Calculated properties

Mg3TaN3 in Cmcm, -1% biaxial strain in the (100) plane by DFT-r2SCAN → average volume per atom 13.0 Å³ per atom
Cd4SnSiO8 in No. 10 by DFT-r2SCAN → conduction-band effective mass 0.20 m0
Mg3HgS4 in No. 215, P = 4 GPa by PET-MAD-S 1.6 (machine-learned potential) → average volume per atom 22.1 Å³ per atom
CaHgSe2 in No. 166 by GLLB-SC → conduction-band effective mass 0.13 m0